Calculated properties

Task: estimate the RPBE result for Cr on Ti's site in C54 TiSi2 (Fddd) (remark: not checked against measurements).
Answer: relaxation volume -7.5 Å³, local moment on the solute 0.0 μB, change in the total moment from the defect 0.0 μB, slope of the formation energy with tensile biaxial strain in the (001) plane 100 meV/% and slope of the formation energy with tensile strain under uniaxial stress along [100] 47 meV/%